Calculated properties

compound	symmetry	theory	absorption cross section per particle volume (C$_{abs}$/V) for a small sphere immersed in water, 400 to 700 nm [μm²/μm³]	absorption cross section per particle volume (C$_{abs}$/V) for a small sphere immersed in water, 700 to 1350 nm [μm²/μm³]
monoclinic As3 Ra1	C2/m	r2SCAN+rVV10	7.5	1.9
cubic Ir1 Mg1 Pd1 Zr1	F-43m	DFT (r2SCAN)	18	5.9
orthorhombic Hf4 N2 Si1	Cmcm	DFT (r2SCAN)	17	5.2
BaMg6Zn6	Immm	DFT (r2SCAN)	9.5	2.4
trigonal Mg2 Rh3 Y1	P-3m1	DFT (r2SCAN)	22	5.6
orthorhombic La1 N6 Ti4	Cmcm	DFT (r2SCAN)	6.1	7.1
cubic Li1 Pt7	Fm-3m	DFT (r2SCAN)	13	1.8
monoclinic Nb2 S5 Se1 W1	Cm	r2SCAN+rVV10	3.0	5.6
Zr2SiAs3	P-4m2	DFT (r2SCAN)	9.8	5.2
orthorhombic Ga1 Ge1 Pt2	Pmmn	DFT (r2SCAN)	16	8.1
orthorhombic Au6 Zn5 Zr1	Cmmm	DFT (r2SCAN)	12	3.4
monoclinic Ag1 Cu1 Sr3	C2/m	DFT (r2SCAN)	55	7.0
orthorhombic In1 N1 Sc4 Sn1	Cmcm	DFT (r2SCAN)	16	4.5
cubic Hf1 Mg1 Rh1 Zn1	F-43m	DFT (r2SCAN)	16	7.3
YMgAg6	C2/m	DFT (r2SCAN)	23	4.0
hexagonal B1 Ir3 Mg1	P-62m	DFT (r2SCAN)	12	4.5
tetragonal Ga8 Mg2 Rh1	P4/mmm	DFT (r2SCAN)	7.4	2.2
tetragonal Au1 Ge1 Mg2	P4/mmm	DFT (r2SCAN)	18	0.92
Sc2Ni2Cu	P4/mbm	DFT (r2SCAN)	17	5.3
Pa2Os3Si	R-3m	DFT (r2SCAN)	9.1	2.9
tetragonal Cr1 Rh2 Zn1	P4/mmm	DFT (r2SCAN)	12	3.4
La3Ni4Al2	C2/m	DFT (r2SCAN)	16	5.1
PaCu2Sn	P63/mmc	DFT (r2SCAN)	13	4.2
monoclinic In3 Ir2 Sr3	C2/m	DFT (r2SCAN)	25	6.6